{"compound": "Cu-Sn compound CuSn2", "space_group": "Fm-3m, No. 225", "system": "(111) surface plane, film 14.8 angstroms in thickness", "method": "r2SCAN+SOC", "remark": "doubtful", "density of states within about 0.2 eV of the Fermi energy [states/eV per atom]": 0.446}
{"compound": "HfZr3NbN5", "space_group": "I4mm", "method": "DFT-PBEsol", "remark": "doubtful", "density of states within about 0.2 eV of the Fermi energy [states/eV per atom]": 0.342}
{"compound": "La-Ag-Zn compound LaAg2Zn", "space_group": "R-3m, No. 166", "system": "(11-20) surface plane, film 6.9 angstroms in thickness", "method": "DFT-PBEsol", "density of states within about 0.2 eV of the Fermi energy [states/eV per atom]": 0.792}
{"compound": "Ta4GaGeC2(11-20) slab", "space_group": "P-6m2, No. 187", "system": "film 7.9 angstroms in thickness", "method": "DFT-PBEsol", "density of states within about 0.2 eV of the Fermi energy [states/eV per atom]": 0.527}
{"compound": "Ru-Rh-Co-Al compound RuRh2Co2Al5", "space_group": "Cm, No. 8", "system": "(010) surface plane, film 4.1 angstroms in thickness", "method": "r2SCAN+rVV10", "density of states within about 0.2 eV of the Fermi energy [states/eV per atom]": 0.473, "spin polarisation in the vicinity of the Fermi level [%]": 5.12, "highest spin moment of any atom [Bohr magnetons]": 1.675}
{"compound": "RhPdBi4", "space_group": "P4/mmm", "system": "(101) surface, 3.9 Å film", "method": "DFT-HSE06", "remark": "doubtful: the k-mesh, or the interpolation on it, may be too coarse", "density of states within about 0.2 eV of the Fermi energy [states/eV per atom]": 0.434}
{"compound": "zirconium platinum silicide (ZrPt7Si2)", "space_group": "I4/mmm, No. 139", "system": "(100) surface plane, film 6.0 angstroms in thickness", "method": "DFT-HSE06", "density of states within about 0.2 eV of the Fermi energy [states/eV per atom]": 0.347}
{"compound": "palladium telluride (Pd4Te)", "space_group": "Fdd2, No. 43", "system": "(010) surface plane, film 13.2 angstroms in thickness", "method": "DFT-PBEsol", "density of states within about 0.2 eV of the Fermi energy [states/eV per atom]": 0.680}